DFT-r2SCAN run on Ti2MoIr in Fm-3m (remark: with most of the surface rearranged) finished: average surface energy of the equilibrium crystal shape = 2.68 J m-2, flatness of the equilibrium crystal shape = 1, elongation ratio of the Wulff shape = 1, equilibrium morphology sphericity = 0.97, formation energy ΔEf for a 5 nm crystallite = -0.368 eV per atom
DFT-r2SCAN run on FeGaAl in P4/nmm finished: average surface energy of the equilibrium crystal shape = 1.38 J m-2, dominant facet family's share of the equilibrium crystal shape (ECS) area = 46 %, flatness of the equilibrium crystal shape = 1.14, elongation ratio of the Wulff shape = 1, formation energy ΔEf for a 5 nm crystallite = 0.052 eV per atom